{"compound": "Al1 Be3 Cu1 O5", "space_group": "R-3m, no. 166", "method": "DD-r2SCANH with spin-orbit coupling", "smallest vertical gap relative to the band gap Eg, both from DD-r2SCANH [eV]": 0.06}
{"compound": "O24 Si1 Sr23", "space_group": "Amm2, no. 38", "method": "DFT (r2SCAN)", "net magnetization [μB/atom]": 0.00}
{"compound": "Hf8 N7 Pt2", "space_group": "R3m, no. 160", "system": "(0001) face", "method": "DFT (r2SCAN)", "F adsorption energy (r2SCAN) [eV]": -0.08}
{"compound": "TlPbRu2O7", "space_group": "Imma", "system": "(100) surface", "method": "DFT (r2SCAN)", "surface energy per unit area [J/m2]": 0.92}
{"compound": "Pt3Ge", "space_group": "Imma", "system": "(110) surface", "method": "DFT (r2SCAN)", "surface energy per unit area [J/m2]": 1.35}
{"compound": "Co7 Ga1", "space_group": "Fm-3m, no. 225", "method": "DFT (r2SCAN)", "net magnetization [μB/atom]": 1.49}
{"compound": "Ag1 Ra6 S5", "space_group": "Cmcm, no. 63", "method": "r2SCAN+rVV10", "E_form [eV per atom]": -1.92}
{"compound": "β-VO(PO4)", "system": "(001) face", "method": "DFT (r2SCAN)", "IP [eV]": 7.85}
{"compound": "Al2 Gd1 O6 Sc1", "space_group": "Pmc21, no. 26", "method": "DFT (r2SCAN)", "density [g/cm^3]": 5.92, "energy relative to competing phases [meV atom⁻¹]": 45, "crystal binding energy relative to isolated atoms [eV per atom]": 6.77}
{"compound": "Nb5 Sb4", "space_group": "I4/m, no. 87", "system": "(110) face", "method": "DFT (r2SCAN)", "H adsorption energy (r2SCAN) [eV]": 0.06}
{"compound": "Ba2 Na1 S4 Si1 Sr2", "space_group": "I-4, no. 82", "method": "DFT (r2SCAN)", "compression modulus [GPa]": 39}
{"compound": "K1 O5 W2", "space_group": "Pnma, no. 62", "method": "DFT (r2SCAN)", "volume [Å³ per atom]": 13.7}
{"compound": "Co2 O7 V2", "space_group": "P21/c, no. 14", "method": "hybrid DFT (HSE06)", "calculated minimum direct band gap [eV]": 3.26}
{"compound": "O5 Ti1 Tl2", "space_group": "Pnma, no. 62", "method": "DFT (r2SCAN)", "E_form [eV per atom]": -1.75}
{"compound": "As7 C1 Ge1 In7 S32", "space_group": "P1, no. 1", "method": "r2SCAN+rVV10", "net magnetization [μB/atom]": 0.00}
{"compound": "ThMg7B16", "space_group": "P6/mmm", "method": "DFT (r2SCAN)", "shear modulus of elasticity [GPa]": 114, "elastic modulus (E) [GPa]": 274}
{"compound": "Ba2 Fe1 O6 Ta1", "space_group": "Fm-3m, no. 225", "method": "r2SCAN+U", "volume [Å³ per atom]": 13.4}
{"compound": "B2 Nb4 Si1 W1", "space_group": "I4/mcm, no. 140", "system": "(102) face", "method": "DFT (r2SCAN)", "work function Φ [eV]": 4.13}
{"compound": "Ge2 Nd6 Ru1 S14", "space_group": "P3, no. 143", "method": "DFT (r2SCAN)", "remark": "4f moments left out", "net magnetization [μB/atom]": 0.00}
{"compound": "Cs1 Ir4 La1 Si4", "space_group": "P4/mmm, no. 123", "method": "DFT (r2SCAN)", "net magnetization [μB/atom]": 0.00}
{"compound": "B2 Ca1 Ga2 O7", "space_group": "R-3c, no. 167", "method": "DFT (r2SCAN)", "net magnetization [μB/atom]": 0.00}
{"compound": "Ge1 S1", "space_group": "Pnma, no. 62", "method": "r2SCAN+D4", "density [g/cm^3]": 4.07, "energy relative to competing phases [meV atom⁻¹]": 35, "expt.": "Ge1 S1 (amorphous): density = 3.31 g/cm³"}
{"compound": "Ca1 Ga2 Ni2", "space_group": "I4/mmm, no. 139", "method": "DFT (r2SCAN)", "shear modulus of elasticity [GPa]": 28, "elastic modulus (E) [GPa]": 76}
{"compound": "Sr2CoBON", "space_group": "P4/nmm", "system": "(001) surface", "method": "r2SCAN+rVV10", "surface energy per unit area [J/m2]": 0.72}
{"compound": "orthorhombic CaTiO3", "space_group": "Pnma", "method": "DFT (r2SCAN)", "density [g/cm^3]": 4.05, "crystal binding energy relative to isolated atoms [eV per atom]": 6.51, "expt.": "density = 4.1 g/cm³ (orthorhombic)"}
{"compound": "Ca1 Cu2 Se4 Sn1", "space_group": "I-4, no. 82", "system": "(121) face", "method": "DFT (r2SCAN)", "remark": "may be polar", "surface energy per unit area [J/m2]": 0.41}
{"compound": "Be1 Ga3 Li1 Mg2 Te8", "space_group": "P-4, no. 81", "method": "hybrid DFT (HSE06)", "calculated minimum direct band gap [eV]": 2.34, "calculated band gap in the presence of spin-orbit coupling [eV]": 2.07}
{"compound": "Re5 Sc3 W1", "space_group": "R-3m, no. 166", "system": "(01-15) face", "method": "DFT (PBEsol)", "surface energy per unit area [J/m2]": 2.98}
{"compound": "KBC7", "space_group": "P6/mmm", "method": "DFT (r2SCAN)", "net magnetization [μB/atom]": 0.00}
{"compound": "Mo1 Pt8", "space_group": "I4/mmm, no. 139", "method": "DFT (r2SCAN)", "E_form [eV per atom]": -0.19}
{"compound": "ordered Ba2Sn0.5Ge0.5", "space_group": "P21/m, no. 11", "method": "DFT (r2SCAN)", "net magnetization [μB/atom]": 0.00}
{"compound": "MgTiV4O9", "space_group": "P-3", "method": "hybrid DFT (HSE06)", "calculated minimum direct band gap [eV]": 1.92, "density [g/cm^3]": 4.62, "energy relative to competing phases [meV atom⁻¹]": 36}